DFT results

Formula, Space group, System, Method, Remark, Result
wurtzite GaN, P63mc, "H on N's site, neutral, H relaxed off the site, like an interstitial beside a vacancy", DFT (PBEsol), "from a small supercell, whose images affect the defect strongly", on-site force constant of H along the softest direction 1.8 eV/Å²; middle eigenvalue of the on-site force-constant matrix of H 2.1 eV/Å²; on-site IFC of H (stiffest axis) 11.3 eV/Å²
the reaction cyclo[CH2CH2CH2CH2CH2CH]* → cyclo[CH2CH2CH2CH2CHCH]* + H* on Si-terminated TiSi(210) (axes b < c < a), -, -, rev-vdW-DF2, not checked against measurements, reaction energy for separately adsorbed reactants and products 0.29 eV
InGaZnO₄ in a low-density amorphous state at 4.75 g/cm³, -, metal with a share of the trapped electrons at interstitial H (charge -1; with two electrons trapped on metals), HSE06 on r2SCAN geometries, such values missed their lab check; a learned potential made the glass; some sites may ionize in a larger cell; most sites include a lasting rearrangement of the glass; most sites are probably less stable than at charge +1, "⁷¹Ga QCC magnitude (C_Q), avg. of 5 sites where the metal is Ga 22.0 MHz; lower end of the range of unsigned ⁷¹Ga quadrupole couplings C_Q at 5 such gallium sites 18.4 MHz; maximum absolute ⁷¹Ga quadrupolar coupling constant C_Q among 5 sites where that atom is Ga 25.8 MHz; ⁷¹Ga NMR C_Q magnitude spread (1σ, 5 sites where that atom is Ga) 3.2 MHz"
"aqueous cleavage of the Si-O bond of SiH-O at a corner of the cage Si4O6, whose other corners bear H (a cluster model of hydrogen silsesquioxane) by OH⁻", -, "3 further explicit waters, etchant at 1 mol/L, associative path", r2SCAN-D4/SMD//B3LYP-D4, "this method missed its lab check; in ωB97M-V/SMD it lies below a neighboring minimum, so is no barrier from that side", free energy of the second transition state (2 hydrogen transfers) with respect to the isolated reactants at 25 °C 11.7 kJ/mol
clean molybdenum (110) surface, -, "reaction Ru(EtCp)2 → C14H17Ru* + H* (by C-H scission; Ru(EtCp)2 = bis(ethylcyclopentadienyl)ruthenium) at a full inhibitor layer of pyridine (bound by pyridine → C5H4N* + ½ H2; 4.6 per nm²), 1.54 nm² cell", rev-vdW-DF2//r2SCAN+rVV10, "not checked against measurements; the inhibitors move aside, over an unknown barrier", "transition-state energy referenced to the reactants at infinite separation 1.31 eV; activation energy from the adsorbed state 1.98 eV; E_TS(inhibited) − E_TS(uninhibited), each at its best site 4.01 eV; reaction energy with the products still adsorbed, referenced to the separated reactants 0.91 eV"
uncovered amorphous HfO₂ surface, -, "ligand transfer O* + COF2 → O-COF* + F*, which hands F to a top Hf atom (originally bonded to 5 O), 1.19 nm² cell", r2SCAN+rVV10, one patch of a glass that a learned potential made, "q_Bader(O, reacting atom) at the TS -1.27 e; q_Bader(Hf, reacting atom) at the TS 2.68 e; q_Bader(C, reacting atom) at the TS 2.39 e; q_Bader(F, reacting atom) at the TS -0.65 e"
CH₂C(C)OH on Ir(211), -, -, rev-vdW-DF2, this method missed its lab check, "ΔE_form with CH₄, H₂O and H₂ gases as the energy reference 2.48 eV"
amorphous SiO₂ containing one OH for every six silicon atoms (simulated as Si₃₆O₇₅H₆), -, "reaction Si-O + H2O → Si-OH + H-O of one molecule with one Si-O bond, at one 1.62 Å bond picked as typical, with the attacked Si bonded to 4 O, and the leaving O to 2 Si at an angle of 142° to the bond", r2SCAN+rVV10, this method missed its lab check on reaction energies; the glass is a bond-switching model, "Gibbs energy of reaction Δ_rG (25 °C, all partial pressures 1 bar) 0.61 eV; Gibbs energy of reaction Δ_rG (400 °C, all partial pressures 1 bar) 1.24 eV; Gibbs energy of reaction Δ_rG (900 °C, all partial pressures 1 bar) 2.03 eV"
amorphous indium gallium zinc oxide with an atomic ratio of In:Ga:Zn = 5:1:3, -, "O atom (bonded to 3 In and 1 Zn; 2.69 Å from the defect) at an O vacancy (charge 0; the missing O was bonded to 2 In, 1 Ga and 1 Zn; nearest metals Ga at 1.8 Å, In at 2.1 Å, In at 2.1 Å, Zn at 2.5 Å and Ga at 3.5 Å)", r2SCAN meta-GGA, such values missed their lab check; a learned potential made the glass, C_Q(¹⁷O) -3.38 MHz; EFG asymmetry parameter η 0.60
gaseous SeMe(NCO), -, name: (isocyanato)(methyl)selenium, ωB97M-V without VV10//ωB97X-D3(BJ), -, permanent dipole moment 3.18 D
isolated slab of 10 cation layers cleaved from bulk rutile TiO₂ (P42/mnm) along the (001) plane, -, "2×2 cell, with 4 × (O replaced by NH) on each face per 84 Å² cell", r2SCAN on r2SCAN+rVV10 geometries, not checked against measurements; these methods wrongly put other TiO2 phases below rutile, energy relative to the bulk rutile (P42/mnm) phase and free NH3 and H2O at 0 K 593.1 meV per cation
OSG (SiCOH) with two methyl groups per three Si atoms (modeled as Si₂₇C₁₈O₄₅H₅₄), -, "reaction Si-CH3 + HBr → Si-Br + CH4 of one molecule with one Si-CH3 bond, at one 1.85 Å bond picked for a low transition state, with the attacked Si bonded to 3 O and 1 C, and the leaving C to 3 H and 1 Si at angles of 110°, 111° and 112° to the bond", r2SCAN on r2SCAN+rVV10 geometries, the same calculation in r2SCAN+rVV10 missed its lab check on reaction energies; the glass is a bond-switching model, "reaction energy ΔE (from the isolated molecule and bare glass, byproduct released as gas, negative if favorable) -1.06 eV"
ZrO2, Pca21, interstitial Ti, r2SCAN with HSE06 band edges, a lower state may be missing; a further charge may be stable, most positive stable charge state 4 e; q_min (lowest stable charge state) 0.00 e
corundum (aluminium oxide), -, "S-for-O substitution (S_O), charge 0, atom: O with 4 Al at 1.80 to 2.04 Å, 3.8 Å from the defect", r2SCAN ΔSCF, such values missed their lab check, "O 1s core-level binding energy shift from the defect-free crystal 0.34 eV; O 1s BE shift due to initial-state effects, relative to the perfect lattice 0.27 eV; core-hole screening component of the oxygen 1s XPS chemical shift vs. the defect-free crystal 0.07 eV"
RhSi growth on the Si-terminated (011) surface of MnP-type RhSi (lattice parameters b < a < c) by thermal ALD with Rh(CH₂CHCH₂)(CO)₂ first and SiH₃N(CH₃)₂ second, -, "doses: 10 Pa for 2 s then 100 Pa for 10 s, with 5 s purges", a mean-field microkinetic model on r2SCAN+rVV10//rev-vdW-DF2 (worse than guessing on published processes), "this model missed its lab check; growth from the precursor alone may be false; the model has no sink for the precursor's carbon, so any that stays limits growth; no growth of RhSi, with solid C favoured; that may be false, as this functional puts deposition too far uphill", net Rh deposition per ALD cycle at 100 °C 0.00 atoms/nm²; net Si deposition per ALD cycle at 100 °C 0.00 atoms/nm²; net Rh deposition per ALD cycle at 200 °C 0.0060 atoms/nm²; net Si deposition per ALD cycle at 200 °C 0.0080 atoms/nm²
"initially bare TiN(100), after replacing 2.8 N per nm² by 3 F each", -, "reaction N(surface) + 3 HF(g) → 3 F(surface) + NH3(g), 0.71 nm² cell", r2SCAN+rVV10, "not checked against measurements; a rebuilt layer, which a real surface needn't reach", "mean ΔE_rxn from zero up to this coverage -3.48 eV; coverage-averaged reaction energy, 1.4 nm⁻² → this coverage -3.38 eV"